Simulation summary

| Crystal | Theory | Remark | Result |
|---|---|---|---|
| melt-quenched amorphous GeSbTeSe (atomic ratio Ge:Sb:Te:Se = 50:11:19:20) | r²SCAN with HSE06's shift | a learned potential made the glass | refractive index at 1550 nm 4.449 |
| amorphous Zr47Ti31Hf11Y11 oxide | DFT-r2SCAN | a learned potential made the glass | static dielectric constant 22.4 |